{"formula": "Pb4MnSe4Te", "sg": "I-4, No. 82", "xc": "GGA-PBEsol", "density [g/cm3]": 7.599, "mean nearest-neighbor separation [Å]": 2.766, "lattice parameter a [Å]": 11.55, "cell length c [Å]": 4.344, "avg. NN distance at the Pb site (4 neighbors) [Å]": 2.995}
{"formula": "WPtGe", "sg": "Pnma, No. 62", "xc": "r²SCAN", "remark": "doubtful: the cell's symmetry or starting geometry may have kept it from a lower structure", "density [g/cm3]": 16.44, "mean nearest-neighbor separation [Å]": 2.467, "lattice parameter a [Å]": 5.883, "unit cell dimension b [Å]": 4.141, "cell length c [Å]": 7.488, "avg. NN distance at the W site (15 neighbors) [Å]": 2.967}